Al(Me-amd)I2 adsorbed on Al/Ni-terminated NiAl(110), Me-amd: N,N'-dimethylacetamidinate; rev-vdW-DF2 (remark: this method missed its lab check on binding energies; some starts fell apart, so it may be short-lived); free energy of adsorption with harmonic vibrational contributions at 200 °C and 10 Pa -0.08 eV; free energy of adsorption with harmonic vibrational contributions at 300 °C and 10 Pa 0.26 eV; free energy of adsorption with harmonic vibrational contributions at 400 °C and 10 Pa 0.60 eV
AlHI2 on the Al-terminated (110) surface of Al3Ta; optB88-vdW//rev-vdW-DF2 (remark: the same calculation in rev-vdW-DF2 missed its lab check on binding energies); free energy of adsorption with harmonic vibrational contributions at 200 °C and 10 Pa -1.10 eV; free energy of adsorption with harmonic vibrational contributions at 300 °C and 10 Pa -0.82 eV; free energy of adsorption with harmonic vibrational contributions at 400 °C and 10 Pa -0.55 eV
CH3I adsorbed on the N/Ti termination of TiN(100); rev-vdW-DF2 (remark: this method missed its lab check on binding energies); free energy of adsorption with harmonic vibrational contributions at 200 °C and 10 Pa 0.58 eV; free energy of adsorption with harmonic vibrational contributions at 300 °C and 10 Pa 0.80 eV; free energy of adsorption with harmonic vibrational contributions at 400 °C and 10 Pa 1.01 eV
SiH3F adsorbed on Si/Ti-terminated Ti5Si3(0001); optB88-vdW//rev-vdW-DF2 (remark: the same calculation in rev-vdW-DF2 missed its lab check on binding energies; the program warned about an electronic state); free energy of adsorption with harmonic vibrational contributions at 200 °C and 10 Pa -1.16 eV; free energy of adsorption with harmonic vibrational contributions at 300 °C and 10 Pa -0.90 eV; free energy of adsorption with harmonic vibrational contributions at 400 °C and 10 Pa -0.64 eV
CH3OH adsorbed on the N-terminated (10-11) surface of ε-TaN; RPBE//rev-vdW-DF2 (remark: the same calculation in rev-vdW-DF2 missed its lab check on binding energies); free energy of adsorption with harmonic vibrational contributions at 200 °C and 10 Pa 0.36 eV; free energy of adsorption with harmonic vibrational contributions at 300 °C and 10 Pa 0.60 eV; free energy of adsorption with harmonic vibrational contributions at 400 °C and 10 Pa 0.83 eV
RuCl2(CO)3 adsorbed on Ru/Si-terminated CsCl-type RuSi(110); rev-vdW-DF2 (remark: this method missed its lab check on binding energies); free energy of adsorption with harmonic vibrational contributions at 200 °C and 10 Pa -1.72 eV; free energy of adsorption with harmonic vibrational contributions at 300 °C and 10 Pa -1.43 eV; free energy of adsorption with harmonic vibrational contributions at 400 °C and 10 Pa -1.14 eV
CH4 adsorbate on Rh(211); r²SCAN+rVV10//rev-vdW-DF2 (remark: the same calculation in rev-vdW-DF2 missed its lab check on binding energies; the slab's lower magnetic state isn't used); free energy of adsorption with harmonic vibrational contributions at 200 °C and 10 Pa 0.52 eV; free energy of adsorption with harmonic vibrational contributions at 300 °C and 10 Pa 0.70 eV; free energy of adsorption with harmonic vibrational contributions at 400 °C and 10 Pa 0.87 eV
CH3NH2 on the Si-terminated (10-12) surface of TaSi2; rev-vdW-DF2 (remark: this method missed its lab check on binding energies); free energy of adsorption with harmonic vibrational contributions at 200 °C and 10 Pa 0.25 eV; free energy of adsorption with harmonic vibrational contributions at 300 °C and 10 Pa 0.50 eV; free energy of adsorption with harmonic vibrational contributions at 400 °C and 10 Pa 0.75 eV
TiBr4 adsorbed at the Al-terminated γ-TiAl(110) surface; rev-vdW-DF2 (remark: this method missed its lab check on binding energies); free energy of adsorption with harmonic vibrational contributions at 200 °C and 10 Pa -1.02 eV; free energy of adsorption with harmonic vibrational contributions at 300 °C and 10 Pa -0.75 eV; free energy of adsorption with harmonic vibrational contributions at 400 °C and 10 Pa -0.48 eV
SiH3CH3 on the Si-terminated (111) surface of NiSi2; optB88-vdW//rev-vdW-DF2 (remark: the same calculation in rev-vdW-DF2 missed its lab check on binding energies); free energy of adsorption with harmonic vibrational contributions at 200 °C and 10 Pa 0.71 eV; free energy of adsorption with harmonic vibrational contributions at 300 °C and 10 Pa 0.91 eV; free energy of adsorption with harmonic vibrational contributions at 400 °C and 10 Pa 1.11 eV
SiH3N(CH3)2/MoSi2(10-11) (hexagonal phase, Si termination); rev-vdW-DF2 (remark: this method missed its lab check on binding energies); free energy of adsorption with harmonic vibrational contributions at 200 °C and 10 Pa 0.64 eV; free energy of adsorption with harmonic vibrational contributions at 300 °C and 10 Pa 0.90 eV; free energy of adsorption with harmonic vibrational contributions at 400 °C and 10 Pa 1.16 eV
AlCpI2 adsorbed on Al/Co-terminated CoAl(110); RPBE//rev-vdW-DF2 (remark: the same calculation in rev-vdW-DF2 missed its lab check on binding energies; a bond is so stretched that an adsorbate may be little more than its pieces; close to its periodic image, so may depend on the cell's size); free energy of adsorption with harmonic vibrational contributions at 200 °C and 10 Pa -0.54 eV; free energy of adsorption with harmonic vibrational contributions at 300 °C and 10 Pa -0.22 eV; free energy of adsorption with harmonic vibrational contributions at 400 °C and 10 Pa 0.10 eV
WOF adsorbed on Si-terminated t-WSi2(112); r²SCAN+rVV10//rev-vdW-DF2 (remark: the same calculation in rev-vdW-DF2 missed its lab check on binding energies); free energy of adsorption with harmonic vibrational contributions at 200 °C and 10 Pa -4.63 eV; free energy of adsorption with harmonic vibrational contributions at 300 °C and 10 Pa -4.34 eV; free energy of adsorption with harmonic vibrational contributions at 400 °C and 10 Pa -4.04 eV
CHCCHCHCCH adsorbate on Mo(111); optB88-vdW//rev-vdW-DF2 (remark: the same calculation in rev-vdW-DF2 missed its lab check on binding energies); free energy of adsorption with harmonic vibrational contributions at 200 °C and 10 Pa -5.29 eV; free energy of adsorption with harmonic vibrational contributions at 300 °C and 10 Pa -4.95 eV; free energy of adsorption with harmonic vibrational contributions at 400 °C and 10 Pa -4.62 eV
AlCl on the Al-terminated (100) surface of RuAl; r²SCAN+rVV10//rev-vdW-DF2 (remark: the same calculation in rev-vdW-DF2 missed its lab check on binding energies); free energy of adsorption with harmonic vibrational contributions at 200 °C and 10 Pa -0.41 eV; free energy of adsorption with harmonic vibrational contributions at 300 °C and 10 Pa -0.18 eV; free energy of adsorption with harmonic vibrational contributions at 400 °C and 10 Pa 0.05 eV
H2O adsorbed on Cu(111); rev-vdW-DF2 (remark: this method missed its lab check on binding energies); free energy of adsorption with harmonic vibrational contributions at 200 °C and 10 Pa 0.70 eV; free energy of adsorption with harmonic vibrational contributions at 300 °C and 10 Pa 0.89 eV; free energy of adsorption with harmonic vibrational contributions at 400 °C and 10 Pa 1.08 eV
atomic fluorine adsorbed on Al-terminated Al3Ti(110); RPBE//rev-vdW-DF2 (remark: the same calculation in rev-vdW-DF2 missed its lab check on binding energies); free energy of adsorption with harmonic vibrational contributions at 200 °C and 10 Pa -3.91 eV; free energy of adsorption with harmonic vibrational contributions at 300 °C and 10 Pa -3.70 eV; free energy of adsorption with harmonic vibrational contributions at 400 °C and 10 Pa -3.49 eV
H2O2 adsorbed on Ir(111); r²SCAN+rVV10//rev-vdW-DF2 (remark: the same calculation in rev-vdW-DF2 missed its lab check on binding energies); free energy of adsorption with harmonic vibrational contributions at 200 °C and 10 Pa 0.28 eV; free energy of adsorption with harmonic vibrational contributions at 300 °C and 10 Pa 0.51 eV; free energy of adsorption with harmonic vibrational contributions at 400 °C and 10 Pa 0.73 eV
C2H2 adsorbed on the Al/Ir termination of IrAl(110); rev-vdW-DF2 (remark: this method missed its lab check on binding energies); free energy of adsorption with harmonic vibrational contributions at 200 °C and 10 Pa -1.47 eV; free energy of adsorption with harmonic vibrational contributions at 300 °C and 10 Pa -1.21 eV; free energy of adsorption with harmonic vibrational contributions at 400 °C and 10 Pa -0.95 eV
SiI3N(C(CH3)(NCH(CH3)2))(CH(CH3)2)* on Ni/Si-terminated NiSi(111); r²SCAN+rVV10//rev-vdW-DF2 (remark: the same calculation in rev-vdW-DF2 missed its lab check on binding energies; a lower, chelated state may have been missed); free energy of adsorption with harmonic vibrational contributions at 200 °C and 10 Pa 0.72 eV; free energy of adsorption with harmonic vibrational contributions at 300 °C and 10 Pa 1.05 eV; free energy of adsorption with harmonic vibrational contributions at 400 °C and 10 Pa 1.38 eV
SiF2I2 adsorbed on Si-terminated C54-TiSi2(111); rev-vdW-DF2 (remark: this method missed its lab check on binding energies); free energy of adsorption with harmonic vibrational contributions at 200 °C and 10 Pa 0.85 eV; free energy of adsorption with harmonic vibrational contributions at 300 °C and 10 Pa 1.11 eV; free energy of adsorption with harmonic vibrational contributions at 400 °C and 10 Pa 1.37 eV
Ru(PhEt)(chd) adsorbed on Ru(0001), PhEt: ethylbenzene, chd: 1,3-cyclohexadiene; rev-vdW-DF2 (remark: this method missed its lab check on binding energies); free energy of adsorption with harmonic vibrational contributions at 200 °C and 10 Pa -0.60 eV; free energy of adsorption with harmonic vibrational contributions at 300 °C and 10 Pa -0.31 eV; free energy of adsorption with harmonic vibrational contributions at 400 °C and 10 Pa -0.03 eV
EtCpH adsorbed on Ni-terminated δ-Ni2Si(100) (axes b < a < c), EtCpH: 1-ethylcyclopentadiene; rev-vdW-DF2 (remark: this method missed its lab check on binding energies); free energy of adsorption with harmonic vibrational contributions at 200 °C and 10 Pa -0.79 eV; free energy of adsorption with harmonic vibrational contributions at 300 °C and 10 Pa -0.49 eV; free energy of adsorption with harmonic vibrational contributions at 400 °C and 10 Pa -0.20 eV
SiH3CH2CHCH2 on the Si-terminated (111) surface of CoSi2; r²SCAN+rVV10//rev-vdW-DF2 (remark: the same calculation in rev-vdW-DF2 missed its lab check on binding energies); free energy of adsorption with harmonic vibrational contributions at 200 °C and 10 Pa 0.37 eV; free energy of adsorption with harmonic vibrational contributions at 300 °C and 10 Pa 0.65 eV; free energy of adsorption with harmonic vibrational contributions at 400 °C and 10 Pa 0.93 eV